First-principles data

## AlZr2 [#140], neutral C in an interstitial position (C(i)), 24-atom simulation cell, -0.8% equibiaxial strain parallel to (001)
PBEsol results
density of electronic states g(E) within roughly 0.4 eV on either side of the Fermi level: 0.962 states/eV per atom

## PtCoSi4 [#166]
PBE results
density of electronic states g(E) within roughly 0.4 eV on either side of the Fermi level: 0.202 states/eV per atom

## NbVSe4 [#187], Ge incorporated on the Nb sublattice (Ge(Nb)), 1 of 4 replaced
PBE+D3(BJ) results
density of electronic states g(E) within roughly 0.4 eV on either side of the Fermi level: 0.574 states/eV per atom
electron spin polarization in an energy window around EF: -14.96 %
net spin magnetization integrated over the cell: 3.457 Bohr magnetons
largest on-site spin moment: 0.842 Bohr magnetons

## Ta2Sn2Se7S, sheet
PBE results
density of electronic states g(E) within roughly 0.4 eV on either side of the Fermi level: 0.333 states/eV per atom